EAM (force field) run on AlNi (space group P4/mmm) (remark: doubtful: the cell and its end members may not have kept one structure) finished: mixing energy relative to Al and Ni in the Fm-3m structure = -605.9 meV per atom